First-principles data

1. NiCu in C2/m, monoclinic, [001]–[010] shear strain: +3.6%: PBE net magnetic moment μ 0.09 μB per atom